Computed values

[r²SCAN] cubic In2O3, Al interstitial: Bader charge on Al for defect charge state q = +3 = 2.55 e
[r²SCAN] cubic TiSrO3, substitutional Al impurity at the Ti site (remark: this charge state isn't settled): Bader charge on Al for defect charge state q = +1 = 2.60 e
[r²SCAN] B-Ta2O5, Al interstitial: Bader charge on Al for defect charge state q = +3 = 2.60 e
[r2SCAN+rVV10] am-Al2O3 with 7.2 F per nm² of surface, top Al atom (originally bonded to 2 O and 2 F) carrying 1 OCH3 (the surface has 1 F fewer), 1.11 nm² surface cell (remark: one patch of a glass that a learned potential made; the surface is metastable, as it has a lower form): QTAIM charge of the Al atom = 2.60 e, total Bader charge of the ligands = -0.87 e, outward movement of the Al atom = -0.34 Å, d_min(Al–surface) = 1.83 Å, number of surface bonds retained by the Al atom = 3
[r2SCAN+rVV10] α-AlF3(01-12) with one added AlF3 unit, added Al atom (originally bonded to 5 F) carrying 2 NMe3, 1.92 nm² cell (remark: a state may be metastable): QTAIM charge of the Al atom = 2.59 e, total Bader charge of the ligands = 0.15 e, outward movement of the Al atom = 0.75 Å, d_min(Al–surface) = 1.81 Å, number of surface bonds retained by the Al atom = 2
[LAK] Al on Ti's site in a stack of amorphous HfO2 between TiN(111) electrodes with 5.2 more O per nm², in the electrode's outer plane at interface 1, at a site bonded to 3 N + 3 O, 8.6×10¹³ per cm² (remark: one site in one model): aluminum Bader charge = 2.57 e
[r²SCAN] B-Nb2O5 (C2/c), Al on Nb's site: Bader charge on Al for defect charge state q = 0 = 2.61 e, Bader charge on Al for defect charge state q = -1 = 2.61 e, Bader charge on Al for defect charge state q = -2 = 2.61 e
[LAK] Al on Pt's site in a stack of monoclinic HfO2(010) between Pt(111) electrodes, in the electrode's outer plane at interface 1, at a site bonded to 1 O + 9 Pt, 9.4×10¹³ per cm² (remark: one site in one model; run without spin): aluminum Bader charge = 2.30 e
[r2SCAN+rVV10] amorphous AlOF, top Al atom (originally bonded to 4 F and 2 O) carrying 1 NMe2 (the surface has 1 F fewer), in a rebuilt form of the surface, 1.39 nm² cell (remark: one site of one small amorphous model): QTAIM charge of the Al atom = 2.61 e, total Bader charge of the ligands = -0.79 e, outward movement of the Al atom = 0.06 Å, d_min(Al–surface) = 1.86 Å, number of surface bonds retained by the Al atom = 4
[r²SCAN] zincblende Ge0.5Si0.5, substitutional Al impurity at the Si site: Bader charge on Al for defect charge state q = -1 = 1.98 e
[PBEsol] Al on Ti's site in a stack of amorphous HfO2 and amorphous SiO2 between TiN(001) electrodes with 1.7 more O per nm², in the electrode's outer plane at interface 1 (with the amorphous HfO2), at a site bonded to 5 N + 1 O, 8.6×10¹³ per cm² (remark: one site in one model): aluminum Bader charge = 2.48 e
[r2SCAN+rVV10] 2H-WS2 (No. 194), Al interstitial: Bader charge on Al for defect charge state q = +3 = 2.36 e, Bader charge on Al for defect charge state q = +2 = 2.19 e, Bader charge on Al for defect charge state q = +1 = 2.00 e
[r²SCAN] C-type Y2O3, substitutional Al impurity at the Y site, lattice site of multiplicity 8 and Wyckoff letter a, bonded to 6 O, bond lengths averaging 2.28 Å (remark: may be far off, from a poor partition): Bader charge on Al for defect charge state q = +3 = 2.56 e, Bader charge on Al for defect charge state q = 0 = 2.58 e
[r²SCAN] cubic Dy2O3, Al interstitial: Bader charge on Al for defect charge state q = +3 = 2.54 e
[PBEsol] substitutional Al_Ti in the TiN(001)-electrode/a-Al2O3/TiN(001)-electrode stack, in the interfacial atomic layer of the electrode at interface 1, 5 N and 1 O nearest neighbours, areal density 8.6×10¹³ cm⁻² (remark: one site in one model): aluminum Bader charge = 2.48 e
[r²SCAN] cubic BAs, Al interstitial: Bader charge on Al for defect charge state q = +3 = 2.42 e, Bader charge on Al for defect charge state q = +2 = 2.31 e, Bader charge on Al for defect charge state q = +1 = 2.22 e